- Bi3Ca7O2 (#65): r2SCAN+rVV10 density 5.30 g/cm^3, energy relative to competing phases 114 meV/atom, atomisation energy per atom 4.10 eV atom⁻¹, N(EF) 0.32 per eV per atom
- Sn3Mn8Ca4Na4Sb5 (#99): r2SCAN meta-GGA density 4.64 g/cm^3, energy relative to competing phases 22 meV/atom, atomisation energy per atom 3.08 eV atom⁻¹, N(EF) 0.32 per eV per atom
- Ba2Pd (P4/mmm): DFT (PBEsol) density 5.11 g/cm^3, N(EF) 0.69 per eV per atom
- Cu2PmBS4 (#152): r2SCAN meta-GGA density 4.93 g/cm^3, energy relative to competing phases 5 meV/atom
- Al3Fe4Ge (#123): r2SCAN meta-GGA density 6.35 g/cm^3, energy relative to competing phases 127 meV/atom, atomisation energy per atom 4.24 eV atom⁻¹, N(EF) 0.63 per eV per atom
- PbTl4Pd3Na (#191): r2SCAN meta-GGA density 10.29 g/cm^3, energy relative to competing phases 72 meV/atom, atomisation energy per atom 2.88 eV atom⁻¹, N(EF) 0.52 per eV per atom
- In2Sr5Se6 (#166): r2SCAN meta-GGA density 4.80 g/cm^3, energy relative to competing phases 24 meV/atom, atomisation energy per atom 4.14 eV atom⁻¹
- ScTi4ZnB4N (Pmmm): r2SCAN meta-GGA density 4.92 g/cm^3, energy relative to competing phases 30 meV/atom, atomisation energy per atom 5.94 eV atom⁻¹, N(EF) 0.33 per eV per atom